Computed values

monoclinic C16H12Cl4N2 [P2_1/c]; r2SCAN+rVV10; C–H nearest-neighbor distance 1.08 Å; C–N nearest-neighbor distance 1.30 Å; C–C nearest-neighbor distance 1.38 Å; C–Cl nearest-neighbor distance 1.72 Å
CuRh(SO4)2 [C2/m]; r2SCAN; Cu 3d electron count per atom (filled states) 9.6; occupied Cu 3d band centre relative to E_F -1.36 eV; Rh 4d electron count per atom (filled states) 7.3; occupied Rh 4d band centre relative to E_F -2.92 eV; S 3p electron count per atom (filled states) 1.2; occupied S 3p band centre relative to E_F -9.10 eV
orthorhombic FeZr2Y [Immm]; r2SCAN; net magnetization 0.00 μB/atom
rhombohedral Pt2Te3 [R-3c]; r2SCAN+rVV10; Pt 5d electron count per atom (filled states) 8.8; occupied Pt 5d band centre relative to E_F -3.95 eV; Te 5s electron count per atom (filled states) 1.9; occupied Te 5s band centre relative to E_F -12.10 eV; Te 5p electron count per atom (filled states) 4.1; occupied Te 5p band centre relative to E_F -4.07 eV